compound & space group & system & functional & remark & isotropic hf interaction constant a of ⁶⁹Ga [MHz] & anisotropic part (A∥ − a$_{iso}$)/2 of the ⁶⁹Ga hyperfine interaction [MHz] \\
\hline
α-GaN & - & magnesium–cadmium defect pair (MgGa–CdGa), charge -1, spin 1/2, about Cs symmetry, nucleus: Ga with 4 N at 1.92 to 1.97 Å, 4.43 Å from the atom with the most spin, mean of 2 alike & HSE06 & the isotropic part lacks core polarization & -8.89 & 0.96 \\
monoclinic ZrO$_2$ & - & tantalum–gallium defect pair (TaZr–GaZr), charge +1, spin 1/2, about C1 symmetry, nucleus: Ga with 6 O at 1.91 to 2.15 Å, part of the defect, 2.15 Å from the atom with the most spin & PBEsol on HSE06 geometries & a lower, rearranged state exists; the isotropic part lacks core polarization & -50.9 & -0.80 \\
β-Ga2O3 & C2/m & Mg on Ga's site next to Zn on Ga's site, charge -1, spin 1/2, on the Ga site with 4 O at a mean 1.84 Å and the Ga site with 6 O at a mean 2.00 Å, about C1 symmetry, nucleus: Ga with 4 O at 1.83 to 1.86 Å, 3.3 Å from the atom with the most spin & DD-PBE0 on HSE06 geometries & the isotropic part lacks core polarization & -14.7 & 0.49 \\
3C-GaP & - & copper substitutional on gallium (CuGa), charge 0, spin 1, about C3v symmetry, nucleus: Ga with 4 P at 2.34 to 2.37 Å, 3.9 Å from the atom with the most spin, mean of 3 alike & PBEsol on HSE06 geometries & sensitive to the k-mesh; rough, as it's sensitive to the k-mesh; the isotropic part lacks core polarization & -12.0 & -0.39 \\
zinc-blende GaAs & - & oxygen–nitrogen defect pair (OAs–NAs), charge 0, spin 1/2, about Cs symmetry, nucleus: Ga with 1 N at 2.07 Å and 2 As at 2.55 Å, with the most spin & r²SCAN on HSE06 geometries & this charge is never the stable one; the isotropic part lacks core polarization; in a test radical the isotropic part was over 25% off the all-electron value & 2258 & 71.1 \\
ZnGaInO$_4$ & #10 & nitrogen–nitrogen defect pair (NO–NO), Ga and Zn ordered in rows, charge +2, spin 1, on the O site with 2 Ga and 2 Zn at a mean 1.99 Å and the O site with 3 In and 1 Zn at a mean 2.12 Å, about C1 symmetry, nucleus: Ga with 4 O at 1.87 to 2.13 Å and 1 N at 2.00 Å, 2.81 Å from the atom with the most spin & DD-PBE0 on HSE06 geometries & the ground state is unsure; the isotropic part lacks core polarization & 202 & 11.8 \\
HfZrO4 & Pc & Ga on Hf's site next to La on Zr's site, polar orthorhombic phase, Hf and Zr in alternate (001) planes, charge -1, spin 1/2, about C1 symmetry, nucleus: Ga with 5 O at 1.89 to 2.10 Å, part of the defect, 2.69 Å from the atom with the most spin & r²SCAN on HSE06 geometries & this charge is never the stable one; the isotropic part lacks core polarization; in a test radical the isotropic part was over 25% off the all-electron value & -28.3 & 0.47 \\
cubic In$_2$O$_3$ & - & oxygen–gallium defect pair (O$_{i}$–Ga$_{In}$), charge +1, spin 1/2, on the In site with 6 O at a mean 2.19 Å, about C1 symmetry, nucleus: Ga with 6 O at 1.90 to 2.21 Å, part of the defect, 2.01 Å from the atom with the most spin & r²SCAN on HSE06 geometries & the isotropic part lacks core polarization; in a test radical the isotropic part was over 25% off the all-electron value & -39.9 & -0.90 \\
corundum (Al$_2$O$_3$) & - & vacancy–gallium defect pair (VO–GaAl), charge -1, spin 1/2, about C1 symmetry, nucleus: Ga with 3 O at 1.99 to 2.21 Å, part of the defect and with the most spin & PBEsol on HSE06 geometries & the isotropic part lacks core polarization & 790 & 108 \\
rutile TiO2 & P42/mnm & Ga on Ti's site next to a vacancy of O, charge +2, spin 1/2, about C1 symmetry, nucleus: Ga with 5 O at 1.84 to 2.02 Å, part of the defect, 2.02 Å from the atom with the most spin & PBEsol on HSE06 geometries & the isotropic part lacks core polarization & -60.9 & -1.48 \\